At the r²SCAN with HSE06 band edges level, Ni3B on CdZnTe2(110) (remark: this method failed its lab check) shows an n-SBH of 0.39 eV and a p-SBH of 1.08 eV.